Simulation summary

α-Al2O3 (space group R-3c), C on O's site next to Ge on Al's site, in its lowest form at each charge / DFT-r2SCAN (remark: not checked against measurements) / algebraically smallest eigenvalue of P_ij, the elastic dipole tensor, in the -1 charge state with E_F at the valence-band edge (positive if the crystal expands): 7.2 eV / P_2 (principal elastic dipole components ordered P_1 ≤ P_2 ≤ P_3, positive = expansive), q = -1, E_F = E_VBM: 17.0 eV / most positive principal value of the elastic dipole tensor for charge state -1, Fermi level pinned at the VBM (positive for an expansive defect): 20.2 eV
4H-carborundum (space group P6_3mc, hexagonal), O(C)-Ga(Si) complex, lowest-energy configuration for each charge state / DD-r2SCAN (remark: not checked against measurements) / algebraically smallest eigenvalue of P_ij, the elastic dipole tensor, in the -1 charge state with E_F at the valence-band edge (positive if the crystal expands): -3.0 eV / P_2 (principal elastic dipole components ordered P_1 ≤ P_2 ≤ P_3, positive = expansive), q = -1, E_F = E_VBM: 10.0 eV / most positive principal value of the elastic dipole tensor for charge state -1, Fermi level pinned at the VBM (positive for an expansive defect): 22.7 eV
α-gallium mononitride, Si(Ga)-Mg(Ga) complex, lowest-energy configuration for each charge state / DD-r2SCAN (remark: not checked against measurements) / lowest eigenvalue of the elastic dipole tensor in charge state 0 (positive for lattice expansion): -4.6 eV / P_2 (q = 0), elastic dipole tensor eigenvalue with P_1 ≤ P_2 ≤ P_3 (positive for expansion): -3.6 eV / highest principal component of the elastic dipole tensor, P_max (charge state 0, positive for expansion of the host): -1.9 eV
monoclinic ZrO2 (space group P21/c), Al on Zr's site next to Al on Zr's site, in its lowest form at each charge / DD-r2SCAN (remark: not checked against measurements) / algebraically smallest eigenvalue of P_ij, the elastic dipole tensor, in the -2 charge state with E_F at the valence-band edge (positive if the crystal expands): -23.3 eV / P_2 (principal elastic dipole components ordered P_1 ≤ P_2 ≤ P_3, positive = expansive), q = -2, E_F = E_VBM: -5.4 eV / most positive principal value of the elastic dipole tensor for charge state -2, Fermi level pinned at the VBM (positive for an expansive defect): -2.4 eV
wurtzite AlN (space group P63mc), C on N's site next to Ga on Al's site, in its lowest form at each charge / DD-r2SCAN (remark: not checked against measurements) / lowest eigenvalue of the elastic dipole tensor in charge state 0 (positive for lattice expansion): 4.1 eV / P_2 (q = 0), elastic dipole tensor eigenvalue with P_1 ≤ P_2 ≤ P_3 (positive for expansion): 9.3 eV / highest principal component of the elastic dipole tensor, P_max (charge state 0, positive for expansion of the host): 10.0 eV
alpha-quartz SiO2 (space group P3221), F on O's site next to Sn on Si's site, in its lowest form at each charge / DFT-HSE06 (remark: the supercell may bias an open shell's anisotropy; not checked against measurements) / lowest eigenvalue of the elastic dipole tensor in charge state 0 (positive for lattice expansion): 3.7 eV / P_2 (q = 0), elastic dipole tensor eigenvalue with P_1 ≤ P_2 ≤ P_3 (positive for expansion): 7.2 eV / highest principal component of the elastic dipole tensor, P_max (charge state 0, positive for expansion of the host): 9.2 eV
monoclinic gallium sesquioxide, Zn(Ga)-Ti(Ga) complex, lowest-energy configuration for each charge state / DFT-r2SCAN (remark: the supercell may bias an open shell's anisotropy; not checked against measurements) / algebraically smallest eigenvalue of P_ij, the elastic dipole tensor, in the +1 charge state with E_F at the valence-band edge (positive if the crystal expands): 2.8 eV / P_2 (principal elastic dipole components ordered P_1 ≤ P_2 ≤ P_3, positive = expansive), q = +1, E_F = E_VBM: 5.2 eV / most positive principal value of the elastic dipole tensor for charge state +1, Fermi level pinned at the VBM (positive for an expansive defect): 6.2 eV
polar orthorhombic hafnium(IV) oxide (space group Pca2_1, orthorhombic), H(i)-Ti(Hf) complex, lowest-energy configuration for each charge state / DFT-HSE06 (remark: the supercell may bias an open shell's anisotropy; not checked against measurements) / algebraically smallest eigenvalue of P_ij, the elastic dipole tensor, in the -2 charge state with E_F at the valence-band edge (positive if the crystal expands): -2.4 eV / P_2 (principal elastic dipole components ordered P_1 ≤ P_2 ≤ P_3, positive = expansive), q = -2, E_F = E_VBM: 6.6 eV / most positive principal value of the elastic dipole tensor for charge state -2, Fermi level pinned at the VBM (positive for an expansive defect): 9.5 eV
hafnon (hafnium(IV) silicate), V(O)-Si(Hf) complex, lowest-energy configuration for each charge state / DFT-r2SCAN (remark: not checked against measurements) / algebraically smallest eigenvalue of P_ij, the elastic dipole tensor, in the +2 charge state with E_F at the valence-band edge (positive if the crystal expands): -30.6 eV / P_2 (principal elastic dipole components ordered P_1 ≤ P_2 ≤ P_3, positive = expansive), q = +2, E_F = E_VBM: -9.3 eV / most positive principal value of the elastic dipole tensor for charge state +2, Fermi level pinned at the VBM (positive for an expansive defect): -0.4 eV
β-trisilicon tetranitride (space group P6_3/m, hexagonal), P(Si)-Mg(Si) complex, lowest-energy configuration for each charge state / DFT-r2SCAN (remark: the supercell may bias an open shell's anisotropy; not checked against measurements) / lowest eigenvalue of the elastic dipole tensor in charge state 0 (positive for lattice expansion): 7.6 eV / P_2 (q = 0), elastic dipole tensor eigenvalue with P_1 ≤ P_2 ≤ P_3 (positive for expansion): 10.4 eV / highest principal component of the elastic dipole tensor, P_max (charge state 0, positive for expansion of the host): 12.5 eV
B1 magnesium monoxide, Ga(Mg)-Al(Mg) complex, lowest-energy configuration for each charge state / DD-r2SCAN (remark: not checked against measurements) / lowest eigenvalue of the elastic dipole tensor in charge state 0 (positive for lattice expansion): 8.2 eV / P_2 (q = 0), elastic dipole tensor eigenvalue with P_1 ≤ P_2 ≤ P_3 (positive for expansion): 11.0 eV / highest principal component of the elastic dipole tensor, P_max (charge state 0, positive for expansion of the host): 14.4 eV
diamond (carbon), V(C)-S(C) complex, at the lowest point of the migration energy curve / DFT-HSE06 (remark: the same calculation in r2SCAN missed its lab check) / lowest eigenvalue of the elastic dipole tensor in charge state 0 (positive for lattice expansion): -29.8 eV / P_2 (q = 0), elastic dipole tensor eigenvalue with P_1 ≤ P_2 ≤ P_3 (positive for expansion): 19.1 eV / highest principal component of the elastic dipole tensor, P_max (charge state 0, positive for expansion of the host): 19.1 eV
zinc-blende GaAs (space group F-43m), interstitial N, in its lowest form at each charge / DD-r2SCAN / algebraically smallest eigenvalue of P_ij, the elastic dipole tensor, in the -1 charge state with E_F at the valence-band edge (positive if the crystal expands): -0.5 eV / P_2 (principal elastic dipole components ordered P_1 ≤ P_2 ≤ P_3, positive = expansive), q = -1, E_F = E_VBM: 4.2 eV / most positive principal value of the elastic dipole tensor for charge state -1, Fermi level pinned at the VBM (positive for an expansive defect): 11.4 eV
tetragonal rutile tin(IV) oxide, Sb(Sn)-N(O) complex, lowest-energy configuration for each charge state / DFT-HSE06 (remark: not checked against measurements) / lowest eigenvalue of the elastic dipole tensor in charge state 0 (positive for lattice expansion): -1.1 eV / P_2 (q = 0), elastic dipole tensor eigenvalue with P_1 ≤ P_2 ≤ P_3 (positive for expansion): -1.1 eV / highest principal component of the elastic dipole tensor, P_max (charge state 0, positive for expansion of the host): 0.1 eV